{"formula": "tetragonal FeCo3", "sg": "I4/mmm", "xc": "r2SCAN + spin-orbit coupling", "orbital magnetic moment of iron with spins along c [Bohr magnetons]": 0.058, "Fe orbital moment for magnetization along the a axis [Bohr magnetons]": 0.054}